First-principles data

[DFT (PBE)] Rh4ScSi2 (P42/mnm, tetragonal): E_f = -0.82 eV per atom
[r2SCAN+rVV10] NaTl3Be2F8 (P-3m1): E_f = -2.81 eV per atom
[DFT (PBE)] PdSeTa5W3 (P4/nmm, tetragonal): E_f = -0.24 eV per atom
[PBE+U] KCr2OF5 (P4/mmm): E_f = -2.84 eV per atom
[DFT (r2SCAN)] Cr2Ti (R-3m, rhombohedral): E_f = 0.10 eV per atom
[DFT (PBE)] B2Co3Dy (P6/mmm, hexagonal): E_f = -0.50 eV per atom
[rev-vdW-DF2] C2NYZr5 (P3m1, trigonal): E_f = -0.86 eV per atom
[vdW-DF-cx] Br6RhSnTl (C2, monoclinic): E_f = -0.62 eV per atom
[DFT (r2SCAN)] Cs2LaLuO4 (C2/m, monoclinic): E_f = -2.81 eV per atom
[DFT (r2SCAN)] H6RuZn2 (Fm-3m, cubic): E_f = 0.04 eV per atom
[r2SCAN+rVV10] CsCl-type SSr: E_f = -2.21 eV per atom; vs measured: SSr (Fm-3m): formation enthalpy -452.3 kJ/mol, or -2.344 eV/atom (298 K)
[r2SCAN+D4] YTeBr (Pmmn): E_f = -1.88 eV per atom
[DFT (r2SCAN)] Mg2TeSe (P-6m2): E_f = -1.18 eV per atom
[DFT (r2SCAN)] H5MgRh2 (P4/mmm, tetragonal): E_f = -0.20 eV per atom
[DFT (r2SCAN)] Bi2KNaSn2 (P63mc, hexagonal): E_f = -0.29 eV per atom
[DFT (r2SCAN)] GaNpPt (P213, cubic): E_f = -0.84 eV per atom